Calculated properties

## monoclinic HfO2 (space group P21/c), Ru on Hf's site, net spin 0 μB at charge -2 and 1 μB at charge -3
r2SCAN results
remark: a lower electronic state was found; one charge is never the lowest (negative U); the carrier changes its orbital on the way; one vibration describes it poorly; the host also self-traps holes; from an extrapolated curve; such barriers missed their lab check, and real ones can be far lower
classical capture barrier from the configuration-coordinate curves (hole capture at charge -3): 0.82 eV
Marcus capture barrier (hole capture at charge -3): 0.54 eV

## beta-silicon nitride, zirconium incorporated on the silicon sublattice (ZrSi), spin magnetic moments of 0 and 1 μB in charge states 0 and -1, respectively
r2SCAN results
remark: such barriers missed their lab check, and real ones can be far lower
classical capture barrier from the configuration-coordinate curves (electron capture at charge 0): 0.06 eV
Marcus capture barrier (electron capture at charge 0): 0.02 eV
classical capture barrier from the configuration-coordinate curves (hole capture at charge -1): 2.36 eV